{"compound": "Br1 F1 O1 Sn2", "space_group": "#67", "method": "LDA", "enthalpy of formation [eV per atom]": -1.61}
{"compound": "C3 Si2 Zr1", "space_group": "#44", "method": "r2SCAN", "enthalpy of formation [eV per atom]": -0.18}
{"compound": "Ag1 Au1 F4 Na2", "space_group": "#6", "method": "r2SCAN", "enthalpy of formation [eV per atom]": -1.87}
{"compound": "LaCuAl", "space_group": "Imm2", "method": "rVV10", "remark": "doubtful: it includes the strain energy of another functional's geometry", "enthalpy of formation [eV per atom]": -0.36}
{"compound": "In1 Rh2 Y3", "space_group": "#123", "method": "PET-OMAD-S (machine-learned potential)", "enthalpy of formation [eV per atom]": -0.73}
{"compound": "Cs1 Na2 S1 Sb1 Se3", "space_group": "#8", "method": "PBEsol", "enthalpy of formation [eV per atom]": -0.78}
{"compound": "Li2TlSbBr6", "space_group": "R-3", "method": "optB88-vdW", "enthalpy of formation [eV per atom]": -1.31}
{"compound": "Au2 Cd1 Hf1 Se2 Te2", "space_group": "#42", "method": "r²SCAN+D3(BJ)", "enthalpy of formation [eV per atom]": -0.41}